Formula & Space group & Functional & Remark & Theoretical band gap [eV] \\
\hline
Co$_{3}$NbV$_{2}$ & No. 123 & HSEsol & doubtful: it relaxed to a cell whose proportions differ from the given one's by over 8% & 0.00 \\